Calculated properties

Q: What does vdW-DF3-opt2 give for H8NC3Cl [P21/c] (+2.4% uniaxial strain along [010])?
A: The mean electron mass is 1.90 m_e.

Q: What does LDA give for cubic Ba3SnO5 (barium tin oxide) [P-43m, cubic]?
A: The mean electron mass is 0.40 m_e.

Task: estimate the r2SCAN result for triclinic Cu2HPO4 [P1, triclinic].
Answer: mean electron mass 0.77 m_e

Q: What does r2SCAN+D3(BJ) give for monoclinic C4H9N5 [C2/c, monoclinic] (under biaxial strain of -1.5% in the (001) plane)?
A: The mean electron mass is 3.90 m_e.

Task: estimate the r2SCAN result for tetragonal SrHfPb2O6 (strontium hafnium lead oxide) [P4mm, tetragonal].
Answer: mean electron mass 0.25 m_e

Q: What does HSE06+D3 give for TaNbI6Br2 [C2] (-1.5% uniaxial strain along [010])?
A: The mean electron mass is 1.47 m_e.

Q: What does r2SCAN give for orthorhombic AlKO2 (under biaxial strain of +1.6% in the (001) plane)?
A: The mean electron mass is 0.43 m_e.

Q: What does r2SCAN+D3(BJ) give for WRe2S2Se4 [Cm] (remark: doubtful: the gap is so narrow that the bands may be inverted)?
A: The mean electron mass is 0.88 m_e.